Calculated properties

r2SCAN predicts that Y7In3N2 (Cmmm) has an ε′(633 nm) of 4.2 and an optical dielectric constant (imaginary part, 633 nm) of 22.
r2SCAN+rVV10 gives Rb2P3 (Fddd) a splitting of the top two valence bands of 0.00 eV.
r2SCAN predicts that SrPtAl (Pbcm) has an imaginary part of the interband dielectric function at 3 eV of 10 and an imaginary part of the interband dielectric function at 5 eV of 4.9.
r2SCAN + SOC gives Rb2PoSe4 (C2/m) a spin splitting ΔEVB of 0.00 meV, a valence-band spin-splitting constant of 0.00 eV Å, a CB spin splitting of 0.00 meV and a spin-splitting strength α in the conduction band of 0.00 eV Å.
r2SCAN+rVV10 predicts that C16H11ClN2O4 (P-1) has a hole effective mass mh* at 8° from [010] of 4.0 m₀ and a hole mass along an axis tilted 10° from [101] of 16 m₀.
r2SCAN gives Ta5Rh (Cmmm) a maximum ρλ over the transport axes of 16.7 ×10⁻¹⁶ Ω m².
r2SCAN+rVV10 shifted to the HSE06 gap predicts that RbCl3 (Pnma) has a refractive index n (λ → ∞) of 1.91, an ε∞ of 3.65, an optical constant n at 589 nm of 2.00, a birefringence Δn at long wavelengths of 0.562, a refractive-index anisotropy at 589 nm of 0.679 and a V-number of 13.
r2SCAN predicts that Pd2Cu5Ag2 (C2/m) has a Drude plasma frequency of 6.29 eV, a r.m.s. Fermi speed of 8.56 ×10⁵ m/s, a resistivity–mean free path product (ρλ) of 11.2 ×10⁻¹⁶ Ω m², a minimum plasma frequency of 5.77 eV, a ħω_p (max) of 6.60 eV and an electrical resistivity times electron mean free path (ρ·λ) for transport along the best axis of 10.5 ×10⁻¹⁶ Ω m².
r2SCAN predicts that SrSn4(PO4)6 (R-3) has a per-atom electron population of the occupied O(2p) states of 5.1 and a VBM-referenced center of mass of the occupied O 2p partial DOS of -2.57 eV.
HSE06 predicts that ZnCoSnO4 (Imma) has a largest absolute integrated magnetization in any Co atomic sphere of 2.62 μ_B.
r2SCAN predicts that Ni3GaAl2 (P4/mmm) has an elastic constant C11 of 222 GPa, an elastic constant C12 of 157 GPa, an elastic constant C13 of 156 GPa, an elastic constant C33 of 224 GPa, an elastic constant C44 of 123 GPa and an elastic constant C66 of 124 GPa.
r2SCAN+rVV10 predicts that YPSe3S (P-1) has an elastic constant C44 of 6.7 GPa, an elastic constant C55 of 9.9 GPa, an elastic constant C66 of 15.9 GPa, an elastic constant C14 of 4.0 GPa, an elastic constant C15 of -5.4 GPa and an elastic constant C16 of -11.4 GPa.
r2SCAN predicts that Sc2MgPt3 (P4/mmm) has an elastic constant C11 of 169 GPa, an elastic constant C12 of 129 GPa, an elastic constant C13 of 126 GPa, an elastic constant C33 of 162 GPa, an elastic constant C44 of 59.0 GPa and an elastic constant C66 of 69.1 GPa.
r2SCAN predicts that La3NiZn2 (Pnma) has a Ni–Zn nearest-neighbor distance of 2.52 angstrom, a La–Ni nearest-neighbor distance of 2.72 angstrom and a La–Zn nearest-neighbor distance of 3.07 angstrom.
r2SCAN predicts that Sr2Pt7In12 (P-6) has a Sr 4d partial density of states at the Fermi level per eV per Sr atom of 0.25, a Pt 5d partial density of states at the Fermi level per eV per Pt atom of 0.19, an In 5s partial density of states at the Fermi level per eV per In atom of 0.055 and an In 5p partial density of states at the Fermi level per eV per In atom of 0.29.
r2SCAN+rVV10 gives Y4N2Te3 (C2/m) an Y–N nearest-neighbor distance of 2.09 angstrom and an Y–Te nearest-neighbor distance of 3.02 angstrom.